{"compound": "monoclinic hafnium dioxide", "space_group": "P2₁/c", "system": "H interstitial defect (Hᵢ), charge 0, spin 1/2, about C1 symmetry, nucleus: Hf with 7 O at 2.04 to 2.25 Å, 4.29 Å from the atom with the most spin", "method": "r²SCAN on HSE06 geometries", "remark": "this charge is never the stable one; the isotropic part lacks core polarization", "isotropic hyperfine coupling constant of ¹⁷⁷Hf [MHz]": 16.1, "axial part (A∥ − A_iso)/2 of the ¹⁷⁷Hf hyperfine tensor [MHz]": 1.08}